Calculated properties

1. MoAlGe (P3212): DFT (r2SCAN) minimum over directions of the phonon-limited resistivity ρ at 300 K (r2SCAN, with SOC correction if any) 41.60 uOhm cm
2. L21 ScCu2Al: DFT (r2SCAN) minimum over directions of the phonon-limited resistivity ρ at 300 K (r2SCAN, with SOC correction if any) 13.55 uOhm cm
3. Sc4ZnGa3 (R-3m): DFT (r2SCAN) minimum over directions of the phonon-limited resistivity ρ at 300 K (r2SCAN, with SOC correction if any) 19.61 uOhm cm
4. Sr3Ga4Ge4 (C2/m, No. 12): DFT (r2SCAN) minimum over directions of the phonon-limited resistivity ρ at 300 K (r2SCAN, with SOC correction if any) 35.77 uOhm cm
5. Pd7B3 (P63mc, No. 186): DFT (r2SCAN) minimum over directions of the phonon-limited resistivity ρ at 300 K (r2SCAN, with SOC correction if any) 21.41 uOhm cm
6. rock-salt DyP: DFT (r2SCAN) minimum over directions of the phonon-limited resistivity ρ at 300 K (r2SCAN, with SOC correction if any) 30.01 uOhm cm
7. 211 MAX phase V2AlC, spin-orbit: if heavy: DFT (r2SCAN) minimum over directions of the phonon-limited resistivity ρ at 300 K (r2SCAN, with SOC correction if any) 13.79 uOhm cm, r2SCAN electrical resistivity anisotropy ratio (max/min, including any SOC correction) 4.44, r2SCAN Ziman electron-phonon resistivity at 77 K, SOC-corrected where applicable 1.08 uOhm cm, r2SCAN phonon-limited temperature coefficient of resistivity α at 300 K with any correction for spin-orbit coupling 0.458 % per K, r2SCAN Drude scattering time τ of electrons at 300 K, including any SOC correction 15.6 fs, Drude plasma frequency from r2SCAN, SOC-corrected where applicable 4.11 eV
8. Ti6AlSi (P-6m2): DFT (r2SCAN) minimum over directions of the phonon-limited resistivity ρ at 300 K (r2SCAN, with SOC correction if any) 58.33 uOhm cm
9. CaCoSiN (P4/nmm): DFT (r2SCAN) minimum over directions of the phonon-limited resistivity ρ at 300 K (r2SCAN, with SOC correction if any) 43.15 uOhm cm
10. ZnAl2 (P-3m1): DFT (r2SCAN) minimum over directions of the phonon-limited resistivity ρ at 300 K (r2SCAN, with SOC correction if any) 3.43 uOhm cm
11. Li2Cu3Si (R-3m): DFT (r2SCAN) minimum over directions of the phonon-limited resistivity ρ at 300 K (r2SCAN, with SOC correction if any) 8.47 uOhm cm
12. KNb7O9 (P4/mmm): DFT (r2SCAN) minimum over directions of the phonon-limited resistivity ρ at 300 K (r2SCAN, with SOC correction if any) 36.98 uOhm cm
13. CuIn2Se4 (Fd-3m, No. 227), spin-orbit: if heavy: DFT (r2SCAN) minimum over directions of the phonon-limited resistivity ρ at 300 K (r2SCAN, with SOC correction if any) 44.92 uOhm cm, r2SCAN electrical resistivity anisotropy ratio (max/min, including any SOC correction) 1.00, r2SCAN Ziman electron-phonon resistivity at 77 K, SOC-corrected where applicable 8.27 uOhm cm, r2SCAN phonon-limited temperature coefficient of resistivity α at 300 K with any correction for spin-orbit coupling 0.352 % per K, r2SCAN Drude scattering time τ of electrons at 300 K, including any SOC correction 22.4 fs, plasma energy ħω_p (r2SCAN) 2.21 eV
14. YPdZn (Pnma): DFT (r2SCAN) minimum over directions of the phonon-limited resistivity ρ at 300 K (r2SCAN, with SOC correction if any) 18.11 uOhm cm
15. TiMoB2 (Amm2, No. 38): DFT (r2SCAN) minimum over directions of the phonon-limited resistivity ρ at 300 K (r2SCAN, with SOC correction if any) 11.69 uOhm cm
16. Y2Rh3In (R-3m, No. 166), spin-orbit: if heavy: DFT (r2SCAN) minimum over directions of the phonon-limited resistivity ρ at 300 K (r2SCAN, with SOC correction if any) 25.56 uOhm cm, r2SCAN electrical resistivity anisotropy ratio (max/min, including any SOC correction) 2.15, r2SCAN Ziman electron-phonon resistivity at 77 K, SOC-corrected where applicable 8.34 uOhm cm, phonon-limited temperature coefficient of resistivity α (300 K) 0.344 % per K, r2SCAN Drude scattering time τ of electrons at 300 K, including any SOC correction 8.5 fs, Drude plasma frequency from r2SCAN, SOC-corrected where applicable 3.80 eV